Calculated properties

r2SCAN+rVV10 predicts that a top Al atom (originally bonded to 3 F and 3 O) carrying 1 C2H5 (the surface has 1 F fewer) on fluorinated α-Al2O3(0001), with 10.2 F per nm² (in a rebuilt form of the surface, 1.37 nm² cell) (remark: a state may be metastable; the surface has many rebuilt forms, and lower ones may exist) has an outward displacement of the Al atom of 0.13 Å.